## BiSb3Si2O10 in P1
evGW0@r²SCAN results
calculated energy band gap: 4.13 eV